Simulation summary

* Ti2Si3C5 in P3m1, #156, +0.8% uniaxial deformation along [1-100]: PBE atomic volume 11.6 A^3/atom